DFT results

r2SCAN+rVV10 gives Ca(BF$_4$)$_2$ (space group I4/m) a crystallographic density D$_x$ of 2.34 g/cc, a formation energy ΔE$_{cp}$ relative to the most competing phases of 27 meV atom⁻¹ and an E$_{coh}$ of 5.45 eV atom⁻¹.
r2SCAN+U predicts that rosiaite-type MnSb$_2$O$_6$ has a crystallographic density D$_x$ of 5.96 g/cc.
r2SCAN+rVV10 gives Cu$_2$ZrTeI$_4$ (space group I4/m) a crystallographic density D$_x$ of 5.76 g/cc, a formation energy ΔE$_{cp}$ relative to the most competing phases of 180 meV atom⁻¹ and an E$_{coh}$ of 3.33 eV atom⁻¹.
r²SCAN predicts that BaPtH2 (space group P4/mmm) has a crystallographic density D$_x$ of 9.06 g/cc, a formation energy ΔE$_{cp}$ relative to the most competing phases of 83 meV atom⁻¹, an E$_{coh}$ of 3.73 eV atom⁻¹ and an electronic density of states at the Fermi level N(E$_F$) of 0.22 per eV per atom.
r2SCAN+rVV10 predicts that La$_2$H$_5$ (space group P4/mmm) has a crystallographic density D$_x$ of 5.35 g/cc, a formation energy ΔE$_{cp}$ relative to the most competing phases of 6 meV atom⁻¹, an E$_{coh}$ of 3.61 eV atom⁻¹ and an electronic density of states at the Fermi level N(E$_F$) of 0.19 per eV per atom.
Measurements on K2CO3 (P21/c) find a density of 2.43 g/cm³ (monoclinic, given as specific gravity). r²SCAN predicts that γ-K$_2$CO$_3$ has a crystallographic density D$_x$ of 2.47 g/cc, a formation energy ΔE$_{cp}$ relative to the most competing phases of -274 meV atom⁻¹ and an E$_{coh}$ of 4.89 eV atom⁻¹.
r²SCAN gives Yb$_2$GaSi$_2$ (space group P4/mbm) a crystallographic density D$_x$ of 7.85 g/cc, a formation energy ΔE$_{cp}$ relative to the most competing phases of 45 meV atom⁻¹, an E$_{coh}$ of 3.87 eV atom⁻¹ and an electronic density of states at the Fermi level N(E$_F$) of 0.85 per eV per atom.
r2SCAN+rVV10 predicts that NaSr$_2$Ge$_2$N$_2$ (space group P2$_1$/m) has a crystallographic density D$_x$ of 4.07 g/cc, an E$_{coh}$ of 3.84 eV atom⁻¹ and an electronic density of states at the Fermi level N(E$_F$) of 0.186 per eV per atom.